Task: estimate the rev-vdW-DF2 result for CCHCH₂CC* → CCHCHCC* + H* on Ru(0001).
Answer: C-H separation at the saddle point for the dissociating bond 1.56 angstrom, rigid-slab imaginary frequency at the first-order saddle point, given as a positive number 888 cm-1, net adsorbate charge at the transition state from Bader analysis -1.19 e and ZPE(TS) − ZPE(reactant state) -0.16 eV

Task: estimate the rev-vdW-DF2 result for the bond-breaking step C₂H₄* → CH₂CH* + H* on oxygen-precovered molybdenum (110), 8.0 O nm⁻² (in-plane cell area 1.12 nm²) (remark: the layer rearranges into a higher form than its reference, and a lower one may exist).
Answer: C-H separation at the saddle point for the dissociating bond 1.66 angstrom, rigid-slab imaginary frequency at the first-order saddle point, given as a positive number 939 cm-1, net adsorbate charge at the transition state from Bader analysis -0.84 e and ZPE(TS) − ZPE(reactant state) -0.16 eV

Task: estimate the rev-vdW-DF2 result for the reaction Ir(MeCp)(chd)* + O* → Ir(cyclo[C(CH2)CHCHCHCH])(chd)* + OH* on Ir(111) (chd: 1,3-cyclohexadiene).
Answer: C-H separation at the saddle point for the dissociating bond 1.32 angstrom, H–O distance in the transition state, forming bond 1.26 angstrom, rigid-slab imaginary frequency at the first-order saddle point, given as a positive number 1001 cm-1, net adsorbate charge at the transition state from Bader analysis -0.52 e and ZPE(TS) − ZPE(reactant state) -0.11 eV

Task: estimate the rev-vdW-DF2 result for the surface reaction CCHCHCHC(ads) + O(ads) → CCHCHCC(ads) + OH(ads) on Rh(211).
Answer: C-H separation at the saddle point for the dissociating bond 1.42 angstrom, H–O distance in the transition state, forming bond 1.21 angstrom, rigid-slab imaginary frequency at the first-order saddle point, given as a positive number 1419 cm-1, net adsorbate charge at the transition state from Bader analysis -1.33 e and ZPE(TS) − ZPE(reactant state) -0.15 eV